When TlPbTa3O7(TeO3)F2 (space group P2_12_12_1) is calculated with DFT (r2SCAN), the net magnetic moment μ is 0.0 Bohr magnetons per atom. When NiSc4N4 (space group I4/mmm) is calculated with DFT (r2SCAN), the net magnetic moment μ is 0.0 Bohr magnetons per atom.